Simulation summary

- Sc6N3SO2 in No. 12: DFT-LDA (remark: doubtful: it includes the strain energy of another functional's geometry) mixing energy relative to Sc2NO and Sc2NS in the R-3m structure 82.85 meV atom⁻¹